Calculated properties

Task: estimate the r2SCAN meta-GGA result for tetragonal LiCaFeF6 (P42nm) (element: Li).
Answer: mean binding energy of the Li 5.78 eV per atom, mean voltage for removing all the Li 5.78 V, swelling with the Li, against the emptied crystal -7.3 %, energy above rivals with all the Li removed 41 meV per atom and specific energy as a cathode for Li 715 Wh/kg

Q: What does r²SCAN+U give for triclinic LiCrMo2O8 (P1) (element: Li)?
A: The mean binding energy of the Li is 4.76 eV per atom, the mean voltage for removing all the Li is 4.76 V, the swelling with the Li, against the emptied crystal is 3.6 %, the energy above rivals with all the Li removed is 95 meV per atom and the mean voltage of taking out all its Li is 4.76 V.

Task: estimate the r²SCAN+U result for triclinic LiMnO(SO4) (P-1) (element: Li).
Answer: mean binding energy of the Li 4.63 eV per atom, mean voltage for removing all the Li 4.63 V, swelling with the Li, against the emptied crystal 5.9 % and mean voltage of taking out all its Li 4.63 V

Task: estimate the r²SCAN+U result for Li5Mn3F12 (P1) (element: Li).
Answer: mean binding energy of the Li 5.15 eV per atom, mean voltage for removing all the Li 5.15 V, swelling with the Li, against the emptied crystal 17.3 %, energy above rivals with all the Li removed 112 meV per atom and specific energy as a cathode for Li 1615 Wh/kg

Q: What does r²SCAN+U give for Li3Co2(PO4)(P2O7) (P1) (element: Li)?
A: The mean binding energy of the Li is 4.57 eV per atom, the mean voltage for removing all the Li is 4.57 V, the swelling with the Li, against the emptied crystal is 12.8 %, the energy above rivals with all the Li removed is 90 meV per atom and the specific energy as a cathode for Li is 901 Wh/kg.

Task: estimate the r²SCAN+U result for LiMgVF7 (C2221) (element: Li).
Answer: mean binding energy of the Li 4.93 eV per atom, mean voltage for removing all the Li 4.93 V, swelling with the Li, against the emptied crystal 1.1 %, energy above rivals with all the Li removed 45 meV per atom and mean voltage of taking out all its Li 4.93 V

Q: What does r²SCAN+U give for monoclinic Li2Mn2(SO4)3 (Cm) (element: Li)?
A: The mean binding energy of the Li is 4.74 eV per atom, the mean voltage for removing all the Li is 4.74 V, the swelling with the Li, against the emptied crystal is 5.9 % and the mean voltage of taking out all its Li is 4.74 V.

Task: estimate the r²SCAN+U result for LiMnAsO4 (Cmcm) (element: Li).
Answer: mean binding energy of the Li 3.54 eV per atom, mean voltage for removing all the Li 3.54 V, swelling with the Li, against the emptied crystal 11.4 %, energy above rivals with all the Li removed 4 meV per atom and mean voltage of taking out all its Li 3.54 V

Task: estimate the r²SCAN+U result for orthorhombic Li2CoRhO4 (Imma) (element: Li).
Answer: mean binding energy of the Li 3.97 eV per atom, mean voltage for removing all the Li 3.97 V, swelling with the Li, against the emptied crystal 0.2 %, energy above rivals with all the Li removed 243 meV per atom and largest strain on taking out all its Li 3.3 %

Task: estimate the r²SCAN+U result for orthorhombic LiCoVO4 (Imma) (element: Li).
Answer: mean binding energy of the Li 4.36 eV per atom, mean voltage for removing all the Li 4.36 V, energy above rivals with all the Li removed 80 meV per atom, mean voltage of taking out all its Li 4.36 V and energy above rivals once emptied of Li 80 meV per atom

Q: What does r²SCAN+U give for monoclinic Li2Co2(SO4)3 (C2) (element: Li)?
A: The mean binding energy of the Li is 4.99 eV per atom, the mean voltage for removing all the Li is 4.99 V, the swelling with the Li, against the emptied crystal is 10.1 %, the energy above rivals with all the Li removed is 47 meV per atom and the mean voltage of taking out all its Li is 4.99 V.

Task: estimate the r²SCAN+U result for orthorhombic LiCoP3O9 (P212121) (element: Li).
Answer: mean binding energy of the Li 5.13 eV per atom, mean voltage for removing all the Li 5.13 V, swelling with the Li, against the emptied crystal -0.7 %, energy above rivals with all the Li removed 18 meV per atom and mean voltage of taking out all its Li 5.13 V

Task: estimate the r2SCAN meta-GGA result for monoclinic LiSrNiF6 (C2/c).
Answer: mean binding energy of the Li 5.11 eV per atom, swelling with the Li, against the emptied crystal 21.5 %, mean voltage for removing all the Li 5.11 V, energy above rivals with all the Li removed 6 meV per atom and energy above rivals once emptied of Li 6 meV per atom

Q: What does r²SCAN+U give for monoclinic LiCoF4 (P21/c) (element: Li)?
A: The mean binding energy of the Li is 6.66 eV per atom, the mean voltage for removing all the Li is 6.66 V, the swelling with the Li, against the emptied crystal is 4.4 % and the energy above rivals with all the Li removed is 14 meV per atom.

Q: What does r2SCAN meta-GGA give for colquiriite-type LiCaCoF6 (element: Li)?
A: The mean binding energy of the Li is 5.09 eV per atom, the mean voltage for removing all the Li is 5.09 V, the swelling with the Li, against the emptied crystal is -2.8 %, the energy above rivals with all the Li removed is 26 meV per atom and the specific energy as a cathode for Li is 620 Wh/kg.

Task: estimate the r²SCAN+U result for clinopyroxene LiFeSi2O6 (C2/c) (element: Li).
Answer: mean binding energy of the Li 5.18 eV per atom, mean voltage for removing all the Li 5.18 V, swelling with the Li, against the emptied crystal 5.1 %, energy above rivals with all the Li removed 153 meV per atom and mean voltage of taking out all its Li 5.18 V

Task: estimate the r²SCAN+U result for triclinic LiMnVO4F (P-1) (element: Li).
Answer: mean binding energy of the Li 4.52 eV per atom, mean voltage for removing all the Li 4.52 V, swelling with the Li, against the emptied crystal 6.9 %, energy above rivals with all the Li removed 70 meV per atom and mean voltage of taking out all its Li 4.52 V

Task: estimate the r²SCAN+U result for rhombohedral LiCoTiNbO6 (R3) (element: Li).
Answer: mean binding energy of the Li 3.93 eV per atom, mean voltage for removing all the Li 3.93 V, swelling with the Li, against the emptied crystal 4.7 %, energy above rivals with all the Li removed 71 meV per atom and largest strain on taking out all its Li 2.7 %

Q: What does r²SCAN+U give for orthorhombic LiCrTiO4 (Pmc21) (element: Li)?
A: The mean binding energy of the Li is 3.98 eV per atom, the mean voltage for removing all the Li is 3.98 V, the swelling with the Li, against the emptied crystal is 6.2 %, the energy above rivals with all the Li removed is 107 meV per atom and the mean voltage of taking out all its Li is 3.98 V.

Task: estimate the r²SCAN+U result for orthorhombic LiMnCrO4 (Imma) (element: Li).
Answer: mean binding energy of the Li 4.91 eV per atom, mean voltage for removing all the Li 4.91 V, swelling with the Li, against the emptied crystal 2.3 %, energy above rivals with all the Li removed 170 meV per atom and mean voltage of taking out all its Li 4.91 V

Task: estimate the r²SCAN+U result for monoclinic LiCoPO4 (Pc) (element: Li).
Answer: mean binding energy of the Li 4.50 eV per atom, mean voltage for removing all the Li 4.50 V, swelling with the Li, against the emptied crystal 10.3 %, energy above rivals with all the Li removed 81 meV per atom and mean voltage of taking out all its Li 4.50 V